formula	method	shortest bond from adsorbate N to surface Ir [Å]	N-N bond length within the adsorbate [Å]	N-H bond length within the adsorbate [Å]
NH2N* on Ir(211)	rev-vdW-DF2	1.95	1.31	1.02